r2SCAN+rVV10 gives HCHO on Si(111) whose top Si atoms each carry one H (non-dissociative adsorption, θ = 0.87 nm⁻²) a net Bader charge on the adsorbate of -0.02 e and a vacuum level shift on adsorption of -0.07 eV.
B2GP-PLYP-D3(BJ)//ωB97X-D3(BJ) gives the gas-phase dissociative electron attachment e⁻ + CoBr(CO)3 → CoBr(CO)2⁻ + CO (remark: not checked against measurements; a ground state's spin is unsure) a thermochemical threshold energy at 0 K of -0.37 eV.
DD-PBE0 on HSE06 geometries gives interstitial H next to interstitial O in monoclinic ZrO2 (P21/c) (charge 0, spin 1/2, about C1 symmetry, nucleus: Zr with 7 O at 2.04 to 2.30 Å, 2.22 Å from the atom with the most spin) (remark: this charge is never the stable one; the isotropic part lacks core polarization) an axial ⁹¹Zr hyperfine coupling b (A∥ = a + 2b) of 0.47 MHz.
transition-state theory on HSE06-D3(BJ)//r2SCAN+rVV10 with a CCSD(T) cluster correction predicts that the reaction H(g) + H* → H2(g) (abstraction by a radical) at a surface C atom on H-covered diamond(111) (lateral cell area of 0.88 nm²) (remark: r2SCAN+rVV10 missed its lab check on barriers) has a log10 of the rate of crossing the barrier in s⁻¹ (from the gas at 1 Torr, per free site, 700 °C) of 4.2, a log10 of the rate of crossing the barrier in s⁻¹ (from the gas at 1 Torr, per free site, 900 °C) of 4.4 and a log10 of the rate of crossing the barrier in s⁻¹ (from the gas at 1 Torr, per free site, 1100 °C) of 4.6.
harmonic transition-state theory on r2SCAN+rVV10//rev-vdW-DF2 gives the loss of one H atom from adsorbed CH$_{3}$CHCH to the W(110) surface, leaving CH$_{3}$CCH* and H* (remark: the same calculation in rev-vdW-DF2 missed its lab check on barriers; the saddle is mainly another motion than the bond's breaking) a log10 of the forward rate constant in s⁻¹ (200 °C) of 12.8, a log10 of the forward rate constant in s⁻¹ (300 °C) of 12.8, a log10 of the forward rate constant in s⁻¹ (400 °C) of 12.7 and a log10 of the backward rate constant in s⁻¹ (300 °C, per site at unit coverages) of -1.7.
PBEsol ΔSCF on r2SCAN+rVV10 geometries gives a surface O atom (bonded to H and Si, and to Hf of the adsorbate; level with the adsorbate-free surface's top heavy atom) beside the adsorbed product of the step O-Hf(C5H5)(NMe2)2* → O-Hf(C5H5)(NMeCH2)* + HNMe2 (earlier: HfCp(NMe2)3 binds at O-H and loses NMe2 as HNMe2) on α-cristobalite SiO$_{2}$ (101) with silanol number α$_{OH}$ = 4.9 nm⁻² (single silanols) (coverage 0.61 × 10¹⁴ cm⁻²) (remark: its lab check passed, but had no case like this; the product may have lower forms) a core-level O 1s binding energy (from the vacuum level of the adsorbate-free surface, calibrated to one measured line) of 539.33 eV and a core-level O 1s binding-energy shift (relative to the substrate's own line) of 1.39 eV.
LAK on r2SCAN geometries gives an O atom (bonded to 1 In, 1 Ga and 1 Zn; 3.65 Å from the defect) at interstitial H (charge -1; as H on metal; nearest metals Ga at 1.5 Å, Ga at 3.6 Å, Ga at 3.6 Å and Zn at 3.9 Å) in amorphous InGaZnO4 of low density (4.75 g/cm³) (remark: such values missed their lab check; a learned potential made the glass; usually not the lowest form at this charge) a quadrupole coupling C_Q of ¹⁷O of 3.79 MHz.
ωB97M-V/SMD//B3LYP-D4 gives the seventh intermediate in the aqueous cleavage of the Si-N bond of Si(NH2)3-NHSi(OH)3 (a cluster model of silicon nitride) by water (helped by H3PO4) (3 further explicit waters, etchant at 1 mol/L, associative path; at this point: adduct) a Si-N Wiberg bond order (bond to the leaving group) of 0.72, an intrinsic atomic orbital charge on the central Si of 1.74 e, an intrinsic atomic orbital charge on the leaving N of -1.22 e and a Si-O Wiberg bond order (new bond) of 0.68.
hybrid DFT (HSE06) gives a ruthenium interstitial in m-HfO$_{2}$ (charge +3, spin 1/2, about Ci symmetry, nucleus: Hf with 7 O at 2.03 to 2.28 Å and 1 Ru at 2.58 Å, 2.58 Å from the atom with the most spin, mean of 2 alike) (remark: hardly checked against measurements for such a metal; the isotropic part lacks core polarization) an isotropic ¹⁷⁷Hf hyperfine coupling a of -3.46 MHz and an axial ¹⁷⁷Hf hyperfine coupling b (A∥ = a + 2b) of 0.19 MHz.
r2SCAN+rVV10 gives PH3 adsorbed on bare β-Mo2N(001) (coverage 0.69 per nm², reacted: split into PH (on Mo) and 2 × H (on Mo), 2 P-H bonds opened) (remark: this method missed its lab check; the surface is metastable, as it has a lower form; other products may be lower) a reactive adsorption energy from the gas (negative if exothermic) of -3.35 eV.
DFT (r2SCAN) gives a Zn atom (neighbours O at 2.04, 2.09, 2.11, 2.12 and 2.17 Å; H at 1.75 Å; nearest metal In at 3.00 Å; 1.75 Å from the defect) at interstitial H (charge 0; as H on metal; nearest metals Zn at 1.7 Å, Zn at 2.3 Å, In at 2.7 Å, Ga at 2.7 Å and Zn at 3.0 Å) in amorphous oxide with a metal composition of In:Ga:Zn = 1:1:2 (remark: a learned potential made the glass; the isotropic part lacks core polarization; this form is never the stable one in HSE06) an isotropic ⁶⁷Zn hyperfine coupling of -34.4 MHz, a principal ⁶⁷Zn hyperfine value (smallest in size) of -15.8 MHz, a principal ⁶⁷Zn hyperfine value (middle in size) of -39.9 MHz and a principal ⁶⁷Zn hyperfine value (largest in size) of -47.6 MHz.
r2SCAN+rVV10 predicts that a free-standing TiO$_{2}$(101) thin film (rutile, P42/mnm, 6 cation layers) ((2×1) cell, 2 NH$_{3}$(ads)/50 Å² on each side) (remark: not checked against measurements; sensitive to the arrangement of H; the k-mesh can miss a band edge) has an ionisation energy (mean of both faces) of 4.74 eV, an electron affinity (mean of both faces) of 2.30 eV and a calculated band gap (counting any surface states) of 2.4 eV.
TASK on r2SCAN geometries predicts that InGaZnO$_{4}$ (space group R3m) with 6.25% Si substitution on the Zn sublattice (7.7×10²⁰ cm⁻³) (Ga and Zn ordered into separate layers, periodic C$_{1h}$ impurity centers in the neutral charge state, lattice vectors from r2SCAN before doping, SOC off) (remark: not checked against measurements) has a number of free electrons per dopant of 2.
ωB97M-V//ωB97X-D3(BJ) gives the gas-phase dissociation GeMe3(O2CH)⁻ (in loosely held pieces) → GeMe3 + O2CH⁻ (remark: not checked against measurements; the ion is at best metastable) a dissociation energy at 0 K of 0.52 eV.
B3LYP-D4/C-PCM gives the initial intermediate in the rupture of the Si-N bond of Si(OH)$_{3}$-NHSiH$_{3}$, a molecular model of silicon nitride, by the OH⁻ anion in water (3 further explicit waters, etchant at 1 mol/L, associative path; at this point: adduct) a Si-N distance (bond to the leaving group) of 1.743 Å.
RPBE//rev-vdW-DF2 gives Ni(CH3NC(CH2)NCH3)(Me-amd) adsorbed on Si-terminated NiSi2(111) (Me-amd: N,N'-dimethylacetamidinate) (remark: the same calculation in rev-vdW-DF2 missed its lab check) a formation energy (against Ni(s), CH4(g), NH3(g) and H2(g)) of 10.77 eV.
RPBE on rescaled r2SCAN geometries gives a sulfur interstitial in TiN (No. 225) (kick-out configuration with S on the N site, in equilibrium with 1 bar S$_{2}$, provided no compound precipitates) (remark: not checked against measurements; the small cell strains the interstitial, raising its energy) a log10 of the solubility in S atoms per host atom (100 °C) of -92.9, a log10 of the solubility in S atoms per host atom (400 °C) of -53.5 and a log10 of the solubility in S atoms per host atom (800 °C) of -35.2.
scalar-relativistic PBE0 predicts that an isolated pair of neutral He and Te atoms (lowest electronic state found, classical scattering by the repulsive part of the potential, by centre-of-mass energy) (remark: not checked against measurements) has a momentum-transfer cross section (at 100 eV) of 1.82 Å², a momentum-transfer cross section (at 300 eV) of 0.917 Å², a momentum-transfer cross section (at 1000 eV) of 0.369 Å² and a momentum-transfer cross section (at 3000 eV) of 0.137 Å².
rev-vdW-DF2 predicts that C adatom on Ru(0001) already carrying 3.9 O atoms/nm² (lateral cell area: 1.02 nm²) (remark: this method missed its lab check on clean surfaces) has a formation energy (against CH4(g) and H2(g)) of 1.84 eV and a change in adsorption energy from the clean surface (positive if weaker) of 0.74 eV.
DFT (PBEsol) gives the Ru-rich APB on (1 0 0) with R = 1/2[1 $\bar{1}$ 1] in CsCl-type RuAl (remark: not checked against measurements) an antiphase boundary energy (at the chemical potential of elemental Al) of 2.674 J/m².
CCSD(T)//ωB97X-D3(BJ) gives the gas-phase dissociative electron attachment e⁻ + GeMe2Et → GeMeEt⁻ + CH3 (remark: not checked against measurements) a thermochemical threshold energy at 0 K of 1.47 eV.
optB86b-vdW gives a parallel MoS$_{2}$ bilayer whose stacking order changes from AbA BcB to AbA CaC as one layer slides over the other (out-of-plane pressure of 4 GPa, stacking labeled bottom to top, anions in uppercase) (remark: not checked against measurements; sensitive to the choice of valence shells) a sliding barrier of 38.54 meV per unit cell, a sliding barrier per area of 4.454 meV/Å² and a peak interlayer shear stress of 1225 MPa.
r2SCAN-D4/SMD//B3LYP-D4 predicts that the aqueous cleavage of the Ga-O bond of Ga(OH)2(H2O)-OZn(OH)(H2O)2 (a cluster model of an oxide of In, Ga, Zn or Sn, such as IGZO or ITO) by oxalic acid (extra explicit waters: 3, etchant: 1 M, path: new group binds to the metal first) (remark: this method missed its lab check; includes the metal's uptake of water; the metal may hold too few waters; forms with a further bridge, which can be much lower, were left out) has a Gibbs energy of the reactant complex relative to the separated reactants (25 °C) of -49.7 kJ/mol, a Gibbs energy of the first intermediate relative to the separated reactants (with the bond whole and a new group other than water on the metal, 25 °C) of -54.5 kJ/mol, a Gibbs energy of the second intermediate relative to the separated reactants (with the bond whole and a new group other than water on the metal, 25 °C) of -74.5 kJ/mol, a Gibbs energy of the third intermediate relative to the separated reactants (with the bond whole and a new group other than water on the metal, 25 °C) of -51.8 kJ/mol and a Gibbs energy of the product complex relative to the separated reactants (25 °C) of -53.0 kJ/mol.
DFT (r2SCAN) predicts that an extra Mo atom in amorphous Zn2SiO4 (charge 0, mean over cells' lowest sites) (remark: this method missed its lab check; a learned potential made the glass; charge or spin leaves the guest in some cells; an electronic state is unsure) has a distance from Mo to its nearest atom of 2.00 Å.
r2SCAN + T-matrix and Boltzmann transport gives F on O's site in α-Al2O3 (R-3c) (charge -1, F relaxed off the site, like an interstitial beside a vacancy, no free-carrier scattering, 1e20 defects/cm³) (remark: this method missed its lab check on dopants that give free carriers) a mean phonon-defect scattering rate from the mass change alone (2 THz) of 0.00084 ns⁻¹, a mean phonon-defect scattering rate from the mass change alone (3 THz) of 0.0043 ns⁻¹, a mean phonon-defect scattering rate from the mass change alone (4 THz) of 0.014 ns⁻¹, a mean phonon-defect scattering rate from the mass change alone (6 THz) of 0.080 ns⁻¹, a mean phonon-defect scattering rate from the mass change alone (8 THz) of 0.22 ns⁻¹ and a mean phonon-defect scattering rate from the mass change alone (12 THz) of 5.8 ns⁻¹.
PBEsol ΔSCF on r2SCAN+rVV10 geometries predicts that a surface Ir atom (bonded to 9 Ir, and to Si of the adsorbate; 0.1 Å above the adsorbate-free surface's top heavy atom; one of 3 alike) beside reacted SiCl2 (split into ClSi (on Ir) and Cl (on Ir)) on Ir(111) (clean surface) (coverage 0.98 × 10¹⁴ cm⁻²) (remark: its lab check passed, but had no case like this; other products may be lower) has a core-level Ir 4f7/2 binding energy (from the Fermi level, calibrated to one measured line) of 60.39 eV and a core-level Ir 4f7/2 binding-energy shift (relative to the substrate's own line) of -0.41 eV.
r2SCAN+rVV10//rev-vdW-DF2 gives the reaction SiHCH2CHCH2* → CH2CHCH2* + SiH* on Ni-terminated δ-Ni2Si(100) (axes b < a < c) (remark: the same calculation in rev-vdW-DF2 missed its lab check) an activation barrier from the adsorbed reactant of 0.63 eV.
scalar-relativistic r2SCAN predicts that an isolated neutral Co–Co atom pair (lowest-lying state found, unrestricted orbitals) has an expectation value of S² (0.6 Å apart) of 6.00, an expectation value of S² (0.7 Å apart) of 2.02, an expectation value of S² (0.8 Å apart) of 2.02, an expectation value of S² (0.9 Å apart) of 2.02, an expectation value of S² (1 Å apart) of 2.01 and an expectation value of S² (1.1 Å apart) of 2.02.
ωB97M-V//ωB97X-D3(BJ) gives the gas-phase dissociative electron attachment e⁻ + HfCl3(NEt2) → HfCl2(NEt2)⁻ + Cl (remark: not checked against measurements) a thermochemical threshold energy at 0 K of 4.51 eV.
r2SCAN-D4//PBE0-D3(BJ) predicts that the gas-phase reaction TaBr5 + H2O → TaBr4(OH) + HBr (remark: not checked against measurements; the barrier from the reactants' complex may be much higher) has an activation enthalpy at 298 K (one step, from separated reactants) of 0.5 kJ/mol.
r2SCAN+rVV10 gives a rutile TiO$_{2}$ supercell (12 formula units) containing 1 oxygen vacancy and 1 Mg substituting for Ti (unstressed, most stable arrangement identified, Pm space group) (remark: not checked against measurements) a mean bond length of Ti of 1.939 Å, a shortest bond of Ti of 1.746 Å, an effective coordination number of Ti of 5.6, a largest displacement of Ti from its ideal site of 0.38 Å, a mean bond length of Mg of 1.981 Å and a shortest bond of Mg of 1.944 Å.
DFT (PBEsol) predicts that Chevrel phase Mo$_{6}$LiSe$_{8}$ (cell and coordinates from the r²SCAN meta-GGA) has a mean Fermi velocity of 1.76 ×10⁵ m/s.